## aqueous [Sr(C$_4$H$_5$O$_6$)(H$_2$O)$_7$]⁺ ion, dodecahedral, singlet, ligand bound by 1 carboxyl O, protonated at alcohol O ×2 and carboxyl O; ligand, in any protonation state: L-tartrate
B3LYP-D4/C-PCM with 12 explicit outer waters results
average Sr–O bond distance for coordinated carboxy groups: 2.562 angstrom
d$_{avg}$(Sr–OH₂): 2.670 angstrom
number of H-bonds donated by the solute to the outer waters: 13
total number of HBs accepted from the outer solvating waters: 9